[LAK on r2SCAN geometries] amorphous GaZnO_x (Ga/Zn = 5/1), Ga atom (bonded to 4 O; 3.39 Å from the defect) at interstitial H (charge +1; as a hydroxyl; nearest metals Ga at 2.4 Å, Ga at 2.6 Å, Ga at 2.6 Å, Ga at 2.8 Å and Ga at 3.4 Å) (remark: such values missed their lab check; a learned potential made the glass; includes a lasting rearrangement of the glass): nuclear quadrupole coupling constant C_Q of ⁷¹Ga = -10.6 MHz
[r2SCAN] W (space group Im-3m), relaxed (112)[-1-11] shear, constant hydrostatic P = 4 GPa, stress and strain measured from the pressurized state: true shear stress τ at γ = 19.2% = 19.4 GPa, true shear stress τ at γ = 21% = 18.8 GPa
[scalar-relativistic PBE0] neutral Y atom interacting with a neutral Te atom in vacuum, lowest electronic state found, head-on collision, vs. center-of-mass energy (remark: not checked against measurements): closest-approach distance at 1000 eV = 0.702 angstrom, closest-approach distance at 3000 eV = 0.4954 angstrom
[ωB97M(2)//PBE0-D3(BJ)] gas-phase reaction TiPh(NMe2)3 → Ti(NMe2)3 + Ph (remark: not checked against measurements): ΔH_diss(298 K) of the bond = 334.7 kJ mol⁻¹
[rev-vdW-DF2] the reaction AlH2(acac)* → AlH(acac)* + H* on Al/Ni-terminated NiAl(110), acac: acetylacetonate (remark: this method puts whole depositions too far uphill): surface reaction energy ΔE, each adsorbate in its own cell = -0.16 eV
[B3LYP-D4/C-PCM with 12 explicit outer waters] [In(C7H3NO4)(H2O)4]⁺ cation in water, pentagonal bipyramidal, singlet, ligand bound by 2 carboxyl O and 1 ring N; ligand, in any protonation state: dipicolinate: average bond distance between In and the carboxyl O of the ligand = 2.300 angstrom, d_av(In–N_ring) = 2.293 angstrom, average indium–water bond length = 2.237 angstrom, number of H-bonds donated by the solute to the outer waters = 8, count of accepted hydrogen bonds from outer-sphere water = 7
[r2SCAN+rVV10] NiCl2(10-14), top Ni atom (originally bonded to 5 Cl) carrying 1 H (the surface has 1 Cl fewer), simulation cell with a 1.44 nm² cross-section parallel to the surface (remark: a state may be metastable): Ni Bader charge = 1.06 e, outward shift of the Ni atom = -0.03 angstrom, bond length from the Ni atom to its nearest bonded surface atom = 2.32 angstrom, remaining back-bond count of the Ni atom to the surface = 4
[ωB97X-D3(BJ)] exit-channel complex of the gas-phase AlH(CH3)2 + BCl3 → AlH(CH3)Cl + BCl2CH3 ligand exchange, singlet state: MBO(H–B) for the additional bond between reactants 1 and 2 = 0.59, total Hirshfeld charge of the reactant 1 fragment = 0.25 e